Calculated properties

Calculations on tetragonal Ru₄W in I4/m with DFT (PBEsol) yield an average volume per atom of 14 Å³/atom. Calculations on Ca4N2HBr in R-3m with SevenNet-l3i5 (machine-learned potential) yield a VRH shear modulus G of 34.25 GPa, an isotropic Young's modulus in the Voigt–Reuss–Hill (VRH) scheme of 85.01 GPa, an elastic modulus C11 of 115.2 GPa, an elastic modulus C12 of 36.30 GPa, an elastic modulus C13 of 27.46 GPa and an elastic modulus C33 of 86.24 GPa. Calculations on Li3MgIn4 in P-4m2 with PET-OMAD-S (machine-learned potential) yield a formation energy per atom of -0.2 eV atom⁻¹. Calculations on a two-dimensional structure of AmOI with DFT (r2SCAN) yield a formation energy per atom of -2.6 eV atom⁻¹.